PtTe(001) surface (P4/nmm, No. 129), sites: 1 by RPA, on RPBE's structures => adsorption energy ΔE_ads of H at the random-phase approximation (RPA) level 0.38 eV
WIr (Pmma) by r²SCAN => volume per atom 15 A^3/atom
CaF2-type NiSi₂, H in an interstitial position (Hᵢ) by PBEsol => interstitial hydrogen binding energy -1.30 eV, effective volume of one added hydrogen atom -0.3 Å³, total magnetic moment of the cell with one extra H atom relative to the pristine cell 0.00 μB
VTiN (I4̄m2, No. 119) by r²SCAN => magnetic moment 0.1 μ_B/atom
Ge₂Si₅H₂ (Pm, No. 6) by r2SCAN+D4 => ρ 2.35 g cm⁻³, E_hull (compound itself excluded from the hull) 38 meV per atom
CuLiO₂(100) surface (P1̄, No. 2) by r2SCAN+U+rVV10 => IP 6.2 eV
TlNi₁₇Nb₃Ta₂Sb₂ (P4/mmm, No. 123) by r²SCAN => G 46 GPa, Young modulus 121 GPa
PdLi₂S (F4̄3m, No. 216) by r²SCAN => ρ 4.78 g cm⁻³, E_hull (compound itself excluded from the hull) 395 meV per atom, E_coh 3.28 eV/atom
Pb₂InCu (I4/mcm, No. 140) by r²SCAN => volume per atom 24 A^3/atom
Sn₂ZnCdN₄ (Pmn2₁, No. 31) by the study of doping limits (r2SCAN+rVV10, against HSE06's band edges) => p-type pinning energy relative to the VBM 1.29 eV, n-type pinning energy below the CBM -1.61 eV
Al₂₃B₅₀ (P1̄, No. 2) by r²SCAN => G 125 GPa, Young modulus 308 GPa
Zn₃Ir₃Ni₂(104) surface (P4/mmm, No. 123), slab: large by r²SCAN => DFT-r2SCAN H₂O adsorption energy -0.54 eV, E_ads(H₂O) − E_ads(NH₃) (r2SCAN) 0.59 eV
LiAgF4 (I-4) by HSEsol => calculated band gap 4.4 eV
PbPd₂La₂ (P4/mbm, No. 127) by r²SCAN => ρ 9.16 g cm⁻³, E_hull (compound itself excluded from the hull) -41 meV per atom, E_coh 4.68 eV/atom, total density of states (TDOS) at EF 0.52 per eV per atom
Ti₄BiY₃O₁₄ (C2/c, No. 15) by PBEsol => volume per atom 12 A^3/atom
Mn2Cr5SbO12 (P-3m1) by r2SCAN+U => K0 178 GPa
Ba2As2O7 (C2/c) by HSE06 => calculated band gap 5.7 eV
TaLi₃O₄ (P2/c, No. 13) by HSE06 => ΔHf -2.6 eV/atom
Al₂MgSiN₄ (Pc, No. 7), F in an interstitial position (Fᵢ) by the study of a defect (r2SCAN, against HSE06's band edges, with one trapped carrier's self-interaction removed) => ΔHf of the defect at EF = E_VBM + Eg/2 in its most favorable growth limit 3.20 eV, interstitial incorporation energy of fluorine from its elemental phase, with the Fermi level at the centre of the band gap -1.66 eV
Co4PtB3 (I4/mcm), (100) surface by r²SCAN => surface energy 2.1 J m-2
SiAs4Se8 (F-43m) by r2SCAN+rVV10 => magnetic moment 0.0 μ_B/atom
CoFe₅Ge₆ (P2/m, No. 10) by r²SCAN => ρ 7.40 g cm⁻³, E_hull (compound itself excluded from the hull) 77 meV per atom, E_coh 4.27 eV/atom, total density of states (TDOS) at EF 0.46 per eV per atom
SiTe2 (Ibam), (130) surface by r2SCAN+rVV10 => surface energy 0.2 J m-2
Pd₂SiSe₄ (I422, No. 97) by rev-vdW-DF2 => volume per atom 22 A^3/atom